Computed values

crystal; space group; case; method; remark; result
orthorhombic Sb2Se3; Pnma; B on Sb's site, on the 4c site with 6 Se neighbours at a mean 2.95 Å; HSE; -; "distance from the B atom to its nearest neighbour, Se (charge 0) 1.95 Å; displacement of the B atom from the lattice site (charge 0) 1.27 Å; distance from the B atom to its nearest neighbour, Se (charge -2) 1.91 Å; displacement of the B atom from the lattice site (charge -2) 1.78 Å"
gas-phase reaction Si(CH3)3(OCH3) + Si(CH3)(OSiH3)3 → Si(CH3)4 + Si(OCH3)(OSiH3)3; -; "second reactant: a molecular model of a methyl; surface modeled: a low-k organosilicate"; PBE0-D3(BJ)//ωB97X-D3(BJ); not checked against measurements; activation enthalpy at 298 K (from separated reactants, singlet path) 219.7 kJ/mol
Mo(110) whose terrace holds 3.6 Cl atoms per nm²; -; etch step *MoOCl2 + *Cl → MoOCl3(g) (the Mo is an adatom, and takes Cl from the terrace), lateral cell area of 1.12 nm²; transition-state theory on RPBE//r2SCAN+rVV10; "not checked against measurements; a higher saddle may lie on the way; the products lie above the transition state; the saddle may be that of another motion"; "log10 of the rate constant of crossing the barrier in s⁻¹ (25 °C) -2.6; log10 of the rate constant of crossing the barrier in s⁻¹ (250 °C) 3.7; log10 of the rate constant of crossing the barrier in s⁻¹ (600 °C) 7.1"
a 3-atom W cluster on Si(100)-(2×1), with one F on each dimer atom; -; lowest form found, including any reaction with the surface; r2SCAN+rVV10; "an atom lies within the surface; it reacts with the surface, and a lower structure may well be missing"; "shortest W-W distance within the cluster 2.53 Å; shortest distance to a surface F atom 1.87 Å; net Bader charge on the cluster 1.23 e; net Hirshfeld spin moment on the cluster 0.0 μB; adhesion energy against the free cluster frozen in this shape (positive if bound) 11.92 eV"
amorphous phase of In-Ga-Zn-O with 10:1:1 cation stoichiometry; -; "11 O atoms (those within 4 Å of the defect) at an O vacancy holding one H (charge +1; as H on metal; the missing O was bonded to 3 In; nearest metals In at 2.0 Å, In at 2.3 Å, In at 2.4 Å, In at 3.1 Å and In at 3.6 Å)"; r²SCAN; "not checked against measurements; a learned potential made the glass; without the cell's charged background, about 0.2 eV higher per unit of positive charge"; mean initial-state O 1s binding-energy shift (relative to the same atoms without the defect) 0.04 eV
TiN; Fm-3m, no. 225; bound O–vacancy pair, with the vacancy on the N site,, O coordinated by 6 Ti, vacancy formation energy included, O referenced to O2 gas and removed N to elemental N; r2SCAN+rVV10 on rescaled r2SCAN geometries; not checked against measurements; "solution energy (without zero-point energy) -1.57 eV; solution energy (with zero-point energy from r2SCAN) -1.55 eV"
F on O's site in amorphous In-Ga-Zn oxide (In:Ga:Zn = 4:2:3); -; at an O site originally bonded to Ga at 1.88 Å, Zn at 2.05 Å, Zn at 2.06 Å, In at 2.41 Å; DD-PBE0; "a learned potential made the glass; not checked against measurements; one site in one model"; "reaction energy of filling the O vacancy (negative if favourable) (from ½F2, charge 0 when empty and +1 when filled, Fermi level at the conduction band minimum) -4.07 eV; reaction energy of filling the O vacancy (negative if favourable) (from ½F2, charge +2 when empty and +1 when filled, Fermi level at the conduction band minimum) -5.24 eV"
HfSiO4; I41/amd; N on O's site, charge -1, atom: Si with 1 N at 1.64 Å and 3 O at 1.64 to 1.65 Å, 1.6 Å from the defect; PBEsol ΔSCF on r2SCAN geometries; "such values missed their lab check; the frozen core may make Si's shifts 10 to 20% too large"; core-level Si 2p binding-energy shift (relative to the perfect crystal) -1.20 eV
aqueous oxidation of the Si-P bond of SiH2(OH)-PH2 (a cluster model of phosphorus-doped silicon) by peracetic acid; -; reactants plus 3 explicit H2O, etchant conc. 1 M, multistep oxidative route; ωB97M-V/SMD//B3LYP-D4; this method missed its lab check; "electronic energy of the reactant complex relative to the separated reactants -33.9 kJ/mol; electronic energy of the first transition state relative to the separated reactants (P-O forms and O-O breaks) 44.0 kJ/mol; electronic energy of the first intermediate relative to the separated reactants (with the bond whole after the oxidant has split) -338.6 kJ/mol; electronic energy of the second transition state relative to the separated reactants (Si-O forms) -326.7 kJ/mol; electronic energy of the second intermediate relative to the separated reactants (adduct after the oxidant has split) -393.8 kJ/mol; electronic energy of the third intermediate relative to the separated reactants (with the bond whole after the oxidant has split) -363.6 kJ/mol"
O⁻ production by DEA to gas-phase ScOBr with ScBr as the neutral fragment; -; -; B2GP-PLYP-D3(BJ)//ωB97X-D3(BJ); "not checked against measurements; a ground state's spin is unsure"; thermochemical threshold energy at 0 K 5.88 eV
indium gallium oxide (amorphous, 1 In per 1 Ga); -; "O atom (neighbours Ga at 1.83 Å (which has 4 O), In at 2.14 Å (4 O), In at 2.17 Å (6 O); 2.18 Å from the defect) at an O vacancy (charge +2; the missing O was bonded to 1 In and 2 Ga; nearest metals Ga at 2.3 Å, Ga at 2.3 Å, Ga at 2.6 Å, Ga at 2.8 Å and In at 3.1 Å)"; r²SCAN; "such values missed their lab check; a learned potential made the glass"; "quadrupole coupling C_Q of ¹⁷O 4.11 MHz; field-gradient asymmetry η 0.51"
hydrogenated amorphous silicon nitride (SiN:H) with 20% H (modelled as Si44N62H26); -; reaction Si-H + HF → Si-F + H2 of one molecule with one Si-H bond, at one 1.47 Å bond picked as typical, with the attacked Si bonded to H at 1.47, N at 1.72, N at 1.75 and N at 1.85 Å, and the leaving H to 1 Si, with the molecule beside it, before it reacts; r2SCAN+rVV10; "the glass is a bond-switching model; other bonds change too"; "distance from the attacked Si to the leaving H 1.45 Å; distance from the attacked Si to the molecule's F 3.18 Å; distance from the molecule's F to the transferred H 1.01 Å; distance from the leaving H to the transferred H 2.20 Å"
ZrSi; Cmcm; interstitial Si; r²SCAN; this method missed its lab check on diffusion in compounds; "migration barrier (along a) 1.54 eV; activation energy of diffusion, formation plus migration (along a, stoichiometric crystal at 300 °C) 6.21 eV; migration barrier (along c) 1.91 eV; activation energy of diffusion, formation plus migration (along c, stoichiometric crystal at 300 °C) 6.58 eV"
gaseous ZnCl2(NMe3)⁺; -; doublet, in loosely held pieces, cation of: dichloro(trimethylamine)zinc; ωB97X-D3(BJ); -; zero-point energy 3.332 eV
the gas-phase reaction Nb(NtBu)H(NEt2)2 → Nb(NtBu)(NEt2) + HNEt2; -; -; ωB97M(2)//PBE0-D3(BJ); "not checked against measurements; the saddle lies below the separated products; the products need a change of spin"; activation enthalpy at 298 K (one step) 214.3 kJ/mol
the gas-phase dissociative ionization e⁻ + ScMe2(OH) → ScMe2⁺ + OH + 2 e⁻; -; -; ωB97M-V//ωB97X-D3(BJ); not checked against measurements; thermochemical threshold energy at 0 K 11.52 eV
amorphous Al2O3 with 7.2 OH/nm²; -; "reaction O-H* + Ru(EtCp)2 → O-Ru(EtCp)* + EtCpH (Ru(EtCp)2 = bis(ethylcyclopentadienyl)ruthenium) at a full inhibitor layer of (dimethylamino)trimethylsilane (bound by SiMe3(NMe2) + H* → SiC3H9* + C2H7N; 2.7 per nm²), less one molecule per cell,, lateral cell area: 1.11 nm²"; HSE06-D3(BJ)//r2SCAN+rVV10; "not checked against measurements; an unconfirmed saddle; one patch of a glass that a learned potential made; the slab has a lower form"; "transition-state energy (relative to the separated reactants) 2.05 eV; activation barrier (from the adsorbed state) 3.10 eV; shift of the transition-state energy by the inhibitor (inhibited less uninhibited surface, each at its best site) 1.10 eV"
vacancy of O at the head-to-tail 90° domain wall on (101) in tetragonal PbTiO3; -; q = +2, defect site (0.5, 0.5, 0) in the nonpolar parent cell, 89 Å² of wall per defect; r2SCAN+rVV10; "not checked against measurements; the periodic cell distorts the wall's potential step; uncorrected for its images' field, which can attract the wall"; "binding energy to the wall (positive if they attract) 0.164 eV; size of its energy difference between the two domains 0.264 eV"
scission of surface-bound CCN into surface-bound CN and a carbon adatom on Ru(10-15); -; -; r2SCAN+rVV10//rev-vdW-DF2; not checked against measurements; reaction energy (each species adsorbed separately) -0.79 eV
amorphous phase of In-Ga-Zn-O with 3:1:2 cation stoichiometry; -; "O atom (bonded to 1 In and 3 Zn; 3.50 Å from the defect) at interstitial H (charge -1; as a hydroxyl; nearest metals Zn at 2.4 Å, Zn at 2.4 Å, Zn at 2.6 Å, In at 2.6 Å and In at 2.7 Å)"; r²SCAN; "not checked against measurements; a learned potential made the glass; it may ionize in a larger cell; metals trap two of the electrons, and in HSE06 such forms are almost never as stable as charge +1; without the cell's charged background, about 0.2 eV higher per unit of positive charge; with the core hole its sign may differ"; "initial-state O 1s binding-energy shift (relative to its element's mean in the defect-free film) -0.46 eV; initial-state O 1s binding-energy shift (relative to the same atom without the defect) 0.04 eV"
gaseous MoF5; -; name: molybdenum pentafluoride; ωB97X-D3(BJ); -; "zero-point energy 0.304 eV; lowest harmonic wavenumber 65 cm-1; highest harmonic wavenumber 785 cm-1"
Co; P63/mmc; open step along [1-100] on the (0001) surface, unreconstructed, one layer high, from the vicinal (11-26) surface with terraces 3.7 Å wide, mean of two alternating steps; GGA-PBEsol; such dipoles came out smaller than the few measured ones; step dipole moment per period (positive if it lowers the work function) 0.330 D
bare monoclinic HfO2(-111); -; reaction SiMe2(NMe2)2 → SiMe2(NMe2)* + NMe2* (dissociative adsorption), 1.31 nm² cell; r2SCAN+rVV10; the saddle may be that of another motion; "zero-point correction to the activation barrier (from the adsorbed state) -0.02 eV; zero-point correction to the transition-state energy (relative to the separated reactants) -0.02 eV"
the aqueous cleavage of the Zr-N bond of Zr(OH)3-NH2 (a cluster model of the oxidised surface of a nitride of Zr) by H3PO4; -; 3 further explicit waters, etchant at 1 mol/L, an alternative to the lowest path found, a path on which the metal first binds the new group; PBE0-D3(BJ)/SMD//B3LYP-D4; "this method missed its lab check; rough, as a constrained structure stands in for a saddle; the metal has fewer neighbors than in many solids, so may react far more easily than its film; the metal may hold too few waters; ωB97M-V's barriers on metals are below measured ones"; Gibbs energy barrier at 25 °C (largest rise from the reactants or any minimum reached first) 44.1 kJ/mol